1. Mo(C6H6) on the (110) surface of molybdenum: rev-vdW-DF2 d_min(Mo_ads-Mo_surf) 2.39 Å, closest C(ads)–Mo(surf) contact 2.19 Å, longest carbon-carbon bond length in the adsorbate 1.48 Å, Mo–C bond length in the adsorbate 2.46 Å, Mo–H bond length in the adsorbate 2.12 Å
2. Mo(NH)F5 adsorbed on the Mo/N-terminated (001) surface of β-Mo2N: rev-vdW-DF2 d_min(Mo_ads-Mo_surf) 3.06 Å, closest F(ads)–Mo(surf) contact 2.02 Å, closest N(ads)–Mo(surf) contact 2.06 Å, longest molybdenum-fluorine bond length in the adsorbate 2.24 Å, Mo–N bond length in the adsorbate 1.85 Å, N–H bond length in the adsorbate 1.03 Å